Computed values

amorphous multicomponent oxide with In, Ga and Zn cations in a mole ratio of 1:3:2, Ga atom (bonded to 5 O; 2.42 Å from the defect) at an O vacancy holding two H (charge +2; as one H on metal and a hydroxyl; the missing O was bonded to 1 In, 1 Ga and 2 Zn; nearest metals Ga at 1.7 Å, Zn at 2.1 Å, Zn at 2.3 Å, In at 2.8 Å and Ga at 3.5 Å) / HSE06 on r2SCAN geometries (remark: such values missed their lab check; a learned potential made the glass; the sign means little, as η is near 1) / nuclear quadrupole coupling constant C_Q of ⁷¹Ga: -7.3 MHz
elementary step NH3* + I* → NH2* + HI* on TiSi(210) with Si termination (b < c < a setting) / r2SCAN+rVV10//rev-vdW-DF2 (remark: not checked against measurements) / surface reaction energy ΔE, each adsorbate in its own cell: 1.47 eV
low-density amorphous InGaZnO4 (5.53 g/cm³), Ga atom (bonded to 4 O; 3.27 Å from the defect) at an O vacancy holding two H (charge 0; as two H on metals; the missing O was bonded to 2 In and 1 Zn; nearest metals In at 2.0 Å, Zn at 2.1 Å, In at 2.1 Å, Zn at 3.6 Å and Zn at 3.6 Å) / LAK on r2SCAN geometries (remark: such values missed their lab check; a learned potential made the glass) / nuclear quadrupole coupling constant C_Q of ⁷¹Ga: -21.1 MHz
nickel substituting for aluminum at the Σ9 (221)[1-10] symmetric tilt grain boundary in CsCl-type NiAl, one antisite atom per 0.74 nm² / r2SCAN meta-GGA (remark: not checked against measurements) / energy change on moving the solute from a substitutional site in bulk NiAl to the most stable segregation site: -0.28 eV
interstitial carbon impurity at the asymmetric Σ75 (3 -4 0)/(2 -11 10) grain boundary with 52.2° misorientation in RuAl (CsCl structure), stability rank 2 (of 125 sites, from the most stable down) by ML interatomic potential, 0.75 solute atoms per nm² of area / PBEsol + Landauer transport (remark: the same calculation in r2SCAN missed its lab check on pure metals' clean boundaries) / impurity-induced excess boundary resistance (resistance × area): 0.106 fΩ m² / RA product: 1.39 fΩ m² / average electron reflection coefficient, incident from the (3 -4 0) grain: 65.3 % / average electron reflection coefficient, incident from the (2 -11 10) grain: 65.5 % / Landauer conductance per unit area: 0.4721 ×10¹⁵ S/m²
reaction Mo((CH3)3CN)2(N(CH3)2)2(NH)* → Mo((CH3)3CN)2(N(CH3)2)(NH)* + N(CH3)2* on Mo/N-terminated β-Mo2N(001) / optB88-vdW//rev-vdW-DF2 (remark: the same calculation in rev-vdW-DF2 missed its lab check) / intrinsic activation energy of the surface step, from the adsorbed reactant: 0.49 eV
amorphous multicomponent oxide with In, Ga and Zn cations in a mole ratio of 2:1:3, In atom (bonded to 6 O; 2.73 Å from the defect) at interstitial H (charge -1; as a hydroxyl; nearest metals Zn at 2.4 Å, Zn at 2.5 Å, In at 2.6 Å, In at 2.6 Å and In at 2.7 Å) / HSE06 on r2SCAN geometries (remark: such values missed their lab check, which had only other elements; a learned potential made the glass; metals trap two of the electrons, and in HSE06 such forms are almost never as stable as charge +1; includes a lasting rearrangement of the glass) / ¹¹⁵In quadrupolar coupling constant C_Q: 199 MHz
gas-phase reaction HfCpCl3 + Si(NH2)3 → HfCpCl2 + SiCl(NH2)3, second reactant: a molecular model of a K centre, which is a threefold Si with an unpaired electron; surface modeled: silicon nitride / CCSD(T)//ωB97X-D3(BJ) (remark: not checked against measurements; strong spin-orbit coupling is left out) / H(products) − H(reactants) at 298 K: -14.3 kJ mol⁻¹
reaction ScI* → Sc* + I* on Al/Sc-terminated Al3Sc(111) precovered with 13.8 Al per nm², slab cell with a surface area of 1.16 nm² / rev-vdW-DF2 (remark: this method missed its lab check on clean surfaces' barriers; the saddle has no imaginary mode on a rigid slab; the clean surface's value is doubtful) / transition-state destabilization relative to the clean surface, both energies referenced to the gas (positive = less stable): 0.65 eV
fifth transition state in the aqueous cleavage of the Si-Ge bond of SiF3-GeH3 (a cluster model of SiGe) by OH⁻, 3 further explicit waters, etchant at 1 mol/L, associative path; at this point: H transfer / B3LYP-D4/C-PCM / Si(central)–Ge(leaving) bond length: 4.198 Å / imag. freq. (abs. value): 869 1/cm
aminated monoclinic HfO2(001), with 3.8 bridging NH2 and 3.8 bridging OH per nm², reaction aniline → NHPh* + H* (by N-H scission), 1.06 nm² cell / optB88-vdW//r2SCAN+rVV10 (remark: r2SCAN+rVV10 missed its lab check on barriers; the slab has a lower form) / activation energy from the adsorbed state: 0.84 eV / saddle-point energy relative to the isolated reactants: -0.15 eV
bixbyite indium oxide [Ia-3], Si_In-H_i pair, charge +2, C1 symmetry, local vibrational mode: the highest of 7, mainly a stretch of O-H / r2SCAN meta-GGA (remark: rough, as the stretch pulls hard on its neighbours) / wave number within the harmonic approximation: 3386 1/cm / harmonic frequency with the defect's H replaced by D: 2463 1/cm / ¹⁸O-labelled mode wavenumber in the harmonic approximation (label replacing one ¹⁶O at 0.98 Å from the H of the defect): 3375 1/cm
clean Ir(111), O atom (bonded to H and O, and to Ir of the surface) of intact adsorbed H2O2, adsorbate coverage of 0.98 per nm² / r2SCAN ΔSCF on r2SCAN+rVV10 geometries (remark: not checked against measurements; at best metastable, as a reacted form is lower) / O 1s core-level shift relative to O bonded to H and O in gas-phase H2O2 (adsorbate-free surface's work function added): -2.16 eV / initial-state part of the O 1s shift (relative to O bonded to H and O in gaseous H2O2, after adding the adsorbate-free surface's work function): 2.30 eV / final-state (screening) part of the O 1s shift (relative to O bonded to H and O in gaseous H2O2, after adding the adsorbate-free surface's work function): -4.46 eV
gaseous W(C6H6), name: (benzene)tungsten / r2SCAN-D4//ωB97X-D3(BJ) (remark: not checked against measurements; a ground state's spin is unsure) / vertical ionization potential: 6.03 eV / first adiabatic ionization energy: 5.99 eV / EA_vert: 0.90 eV / adiabatic EA: 0.92 eV / vertical electron detachment energy of the anion: 0.89 eV
gas-phase ion-pair formation e⁻ + AlMe3(thf) → AlMe2(thf)⁺ + CH3⁻ + e⁻, thf: tetrahydrofuran / r2SCAN-D4//ωB97X-D3(BJ) (remark: not checked against measurements) / thermochemical threshold at 0 K: 8.09 eV
beta-Ga2O3 [C2/m], interstitial Fe, in the lowest form on its migration path / DFT (PBEsol) (remark: a rival form or path lies close; not checked against measurements) / relaxation volume for q = +3, E_F at the VBM: 16.2 Å^3 / relaxation volume for q = +3, E_F at the CBM: 38.1 Å^3
fcc Cu(111) / D022 Al3Ti(112) junction, bottom-to-top order, 15:3 surface-cell match, maximum strain 2.2%, 11° twist between close-packed rows of successive crystals / LAK + Landauer transport (remark: the same calculation in r2SCAN missed its lab check on sharp joins of pure metals; an idealized interface) / RA product: 1.33 fΩ m² / R̄ (incident from bottom Cu): 67.5 % / average reflection probability of electrons arriving from the overlying Al3Ti: 29.0 % / Landauer conductance per unit area: 0.3630 ×10¹⁵ S/m²
non-crystalline Si3N4 with 4.3 surface NH2 and 4.3 surface NH per square nanometer, reaction NH2* + PhSH → SPh* + NH3 (PhSH = benzenethiol), in-plane cell area 1.16 nm², pressure of the gas 10 Pa / transition-state theory on optB88-vdW//r2SCAN+rVV10 (remark: r2SCAN+rVV10 missed its lab check on sticking probabilities; a lower path may exist; its edge-sharing tetrahedra may be unusually reactive; one patch of a glass that a learned potential made; the slab has a lower form) / log10 of the net rate per site in s⁻¹ at 150 °C, ignoring competing reactions: -3.6 / log10 of the net rate per site in s⁻¹ at 250 °C, ignoring competing reactions: -3.1 / log10 of the net rate per site in s⁻¹ at 350 °C, ignoring competing reactions: -2.7 / log10 of the net rate per site in s⁻¹ at 450 °C, ignoring competing reactions: -2.5
amorphous In-Ga-Zn oxide (In:Ga:Zn = 3:2:1), O atom (neighbours Ga at 1.99 Å (which has 5 O), In at 2.08 Å (5 O), In at 2.13 Å (5 O), In at 2.63 Å (6 O); 2.96 Å from the defect) at an O vacancy (charge +1; the missing O was bonded to 1 In, 1 Ga and 1 Zn; nearest metals In at 2.2 Å, Ga at 2.5 Å, Zn at 2.6 Å, Zn at 2.7 Å and In at 3.4 Å) / LAK on r2SCAN geometries (remark: a learned potential made the glass; it may ionize in a larger cell; this form is never the stable one in HSE06) / atomic s spin population ρ_s in the PAW sphere: 0.007 electrons / p spin population ρ_p inside the atom's PAW sphere: 0.029 electrons
oxidation of the Si–H bond in SiH2F-H by H2O2 in aqueous solution, microsolvated by 3 additional H2O, etchant at 1 M, multistep oxidative route, not the lowest identified / PBE0-D3(BJ)/SMD//B3LYP-D4 (remark: this method missed its lab check; rough, as a constrained structure stands in for a saddle) / free energy of activation ΔG_act (25 °C, max. rise from reactants or any prior minimum): 89.3 kJ mol⁻¹
h-boron nitride, Re_B / DD-RSH-CAM / upper limit of the stable charge-state range: 2 e / q_min (lowest stable charge state): -2 e
an isolated pair of neutral Sb and Os atoms, lowest electronic state found, relative to the separate atoms / scalar-relativistic Hartree-Fock (remark: not checked against measurements) / E_int at R = 0.9 Å: 486.9 eV / E_int at R = 1 Å: 310.8 eV
B solute at the Σ5 (310)[001] STGB in bcc Mo, solute in interstitial positions, 6.37 per nm² of boundary area / r2SCAN + Landauer transport (remark: this method missed its lab check on pure metals' clean boundaries; the solute changed the boundary's structure) / impurity-induced excess boundary resistance (resistance × area): 0.818 fΩ m² / RA product: 1.48 fΩ m² / electron reflection coefficient R (mean): 64.6 % / Landauer conductance per unit area: 0.4349 ×10¹⁵ S/m²
gaseous SeOF3, name: trifluorooxoselenium / r2SCAN-D4//ωB97X-D3(BJ) (remark: not checked against measurements) / vertical ionization potential: 12.05 eV / first adiabatic ionization energy: 10.42 eV / EA_vert: 3.71 eV / vertical electron detachment energy of the anion: 5.30 eV
orthorhombic ordered Hf0.5Zr0.5O2 [Cmmm], Ta_i / r2SCAN with HSE06 band edges (remark: a lower state may be missing; an unsure finite-size correction) / ZPL (h⁺ capture at q = +3): 3.17 eV / lattice reorganization energy λ (h⁺ capture, initial q = +3): 0.90 eV / mean phonon energy E_ph for capture of a hole by the +3 charge state: 66 meV / lower bound on the Huang–Rhys factor S for hole capture in charge state +3: 13.5 / classical barrier for nonradiative hole capture in charge state +3: 1.44 eV / photoluminescence linewidth at 300 K for recombination of a valence-band hole with the defect in charge state +3: 0.62 eV
zinc-blende ZnSe, H_i-H_i pair, global-minimum configuration found for each charge state / r2SCAN meta-GGA (remark: the pair may not be bound; one charge would lose its carrier to a band; not checked against measurements) / (2+/0) level relative to the valence band maximum: -0.19 eV / dε(+2/0)/dP, referenced to the VBM: -80 meV/GPa / pressure coefficient of the depth of the (+2/0) charge transition level below the conduction band edge: 146 meV/GPa
MoOI on Si-terminated Mo3Si(110) / rev-vdW-DF2 (remark: this method missed its lab check) / E_ad (negative = bound): -5.53 eV / formation energy (reference phases: Mo(s), HI(g), H2O(g), H2(g)): -2.10 eV
the reaction Ru(acac)2(CO)2* → Ru(acac)(CO)2* + acac* on Ru(0001) precovered with 1.9 acac per nm², 1.59 nm² cell, acac: acetylacetonate / harmonic transition-state theory on RPBE//rev-vdW-DF2 (remark: a lower path may have been missed; any barrier to entering the layer is left out; DFT didn't follow the whole path; may be too fast, as any rise to the separated fragments isn't counted) / log10 of the reactive uptake coefficient at 300 °C, excluding site blocking by the layer: -34.6
bare Cu(111), Cl atom (in Cl5Si2; bonded to Si, and to Cu of the surface) of reacted Si2Cl6 (split into Cl5Si2 (on Cu) and Cl (on Cu)), coverage 1.14 per nm² / RPBE ΔSCF on r2SCAN+rVV10 geometries (remark: its lab check passed, but had no case like this; other products may be lower) / E_B(Cl 2p3/2) (E_F = 0, calibrated to one experimental line): 199.64 eV
AlN(10-10) with OH and H coadsorbed one per site on all first-layer Al and N atoms respectively, band of the antisymmetric Al-N stretch of NH bonded to three Al (mixed with the skeletal bend at NH bonded to three Al; skeletal bend at Al bonded to three N and O; 9 modes per cell), 0.9 nm² per periodic cell / rev-vdW-DF2 (remark: not checked against measurements) / surface-normal component of the infrared intensity per cell: 4.0 km/mol
the aqueous equilibrium [Ni(C2O4)(H2O)4] ⇌ [Ni(C2O4)(OH)(H2O)3]⁻ + H⁺, ligand, in any protonation state: oxalate / r2SCAN-D4/SMD//B3LYP-D4 with no outer waters and a literature proton hydration energy (remark: the same calculation in ωB97M-V/SMD missed its lab check; the method's mean absolute error on like measurements is 4.0 log units) / acidity constant pK_a at 25 °C: 13.0
H2S adsorbate on a bare germanium (100) substrate, p(2×2) buckled-dimer surface, intact molecule, surface coverage 0.78 nm^-2 / ωB97M-V//r2SCAN+rVV10 (remark: the same calculation in r2SCAN+rVV10 missed its lab check) / energy of adsorption, negative when adsorption is favorable: -0.77 eV